ordered Cs2RbSb0.5P0.5 (P-6m2, #187) by HSE06 => calculated electronic band gap 0.52 eV
RuI3 (C2/m, #12) by HSE06 (remark: doubtful) => calculated electronic band gap 0.78 eV
SnInO3 (P-31m, #162) by HSE12 => calculated electronic band gap 2.59 eV
BiTlLiK (R3m, #160) by PBEsol+D3(BJ) (remark: doubtful: it relaxed to a cell whose proportions differ from the given one's by over 8%) => calculated electronic band gap 0.00 eV
BaFe2As4O14 (C2/c), on the lattice of BaFe2P4O14 by HSE06 => calculated electronic band gap 3.82 eV
ScOI (C2/m), -3% biaxial strain in the (100) plane, other dimensions held by r2SCANh => calculated electronic band gap 2.88 eV
Al2TaO4 (Imma, #74), in the unit cell of TaGa2O4 by r2SCAN => calculated electronic band gap 0.00 eV
Nb2BiS6 (C2/m), -0.5% biaxial strain in the (001) plane by HSE06 => calculated electronic band gap 0.00 eV
AlNi2CaSi (I-4m2, #119), in the unit cell of CaNi2AlGa by HSE06 => calculated electronic band gap 0.00 eV
PbS2 (P42/nmc) by LDA => calculated electronic band gap 0.00 eV
HfO2 (Pa-3, #205) by GW (G0W0@PBEsol) => calculated electronic band gap 5.46 eV; vs measured: HfO2 (phase not stated): band gap = 6.0 eV
PdNiCo2Fe (P1, #1) by MS1 => calculated electronic band gap 0.00 eV
InAlCu2Y (I4mm, #107), P = 5 GPa by PBEsol => calculated electronic band gap 0.00 eV
LiAg9 (Pmmm, #47) by HISS => calculated electronic band gap 0.00 eV
Zn4Al6Sr (P-6m2, #187) by PBEsol => calculated electronic band gap 0.00 eV
ordered Ba0.75Ca0.25O (Cmmm, #65) by HSE06 => calculated electronic band gap 3.18 eV
RuFe2Cr (I4/mmm, #139) by vdW-DF (remark: doubtful) => calculated electronic band gap 0.00 eV
ordered La2Hf0.5Zr0.5O5 (Amm2, #38) by LDA => calculated electronic band gap 3.43 eV
InTlSe (C2/m, #12), (001)-plane biaxial strain: +1.5% by TM => calculated electronic band gap 0.00 eV
Al4CO4 (Cmc21, #36) by HSE06 => calculated electronic band gap 5.22 eV
Sn2PdBa (Cmcm, #63) by HSEsol => calculated electronic band gap 0.00 eV
FeY2C (Immm, #71), opposite spins on successive (110) layers by LDA => calculated electronic band gap 0.00 eV
Sr2Ni4CuSb3 (P-4m2) by HSE06 => calculated electronic band gap 0.00 eV
InAg2AsS4 (Fmm2, #42) by M06-SX (remark: doubtful: the cells may differ in a second way, such as a distortion that only some of them made, so their differences needn't come from the stated change) => calculated electronic band gap 1.60 eV